We ran HSE06 hybrid DFT on C on O's site next to a vacancy of O in monoclinic HfO2 (P21/c) (on the O site with 3 Hf neighbours at a mean 2.08 Å and the O site with 3 Hf neighbours at a mean 2.08 Å, net spin 1 μB at charge +3 and 0 μB at charge +2, in a metastable form at charge +2) (remark: it has rearranged away from the named sites; one charge is never the lowest (negative U); such energies were too low in their lab check) and found that its E_em^vert (e⁻ capture, initial q = +3) is 1.76 eV and its vertical excitation energy from the defect level to the CBM, initial charge state +2 is 4.14 eV.
When Ni_{Al} in rhombohedral AlLaO₃ (R3̄c) (μ_tot(q = +1) = 0 μB, μ_tot(q = 0) = 1 μB) is calculated with HISS (remark: such values missed their lab check), the E_em^vert (e⁻ capture, initial q = +1) is 3.39 eV, the vertical excitation energy from the defect level to the CBM, initial charge state 0 is 5.95 eV, the vertical photoluminescence energy for hole capture at charge 0 is 0.21 eV and the vertical photoionization energy for hole emission from charge state +1 is 2.77 eV.
When the V_{O}–C_{O} center in low quartz (SiO₂) (μ_tot(q = +1) = 1 μB, μ_tot(q = 0) = 2 μB) is calculated with HSE06 hybrid DFT (remark: the spin is unsure; a lower electronic state was found; such energies were too low in their lab check), the E_em^vert (e⁻ capture, initial q = +1) is 1.25 eV, the vertical excitation energy from the defect level to the CBM, initial charge state 0 is 6.31 eV, the vertical photoluminescence energy for hole capture at charge 0 is 1.51 eV and the vertical photoionization energy for hole emission from charge state +1 is 6.57 eV.
When a vacancy on the C sublattice paired with vanadium incorporated on the Si sublattice in 4H-SiC (P6₃mc) (hh configuration (C at an h site, Si at an h site), magnetic moment 2 μB in charge state +1 and 1 μB in charge state 0) is calculated with r2SCAN meta-GGA (remark: the spin is unsure; such energies were too low in their lab check), the E_em^vert (e⁻ capture, initial q = +1) is 1.09 eV, the vertical excitation energy from the defect level to the CBM, initial charge state 0 is 2.02 eV, the vertical photoluminescence energy for hole capture at charge 0 is 0.59 eV and the vertical photoionization energy for hole emission from charge state +1 is 1.52 eV.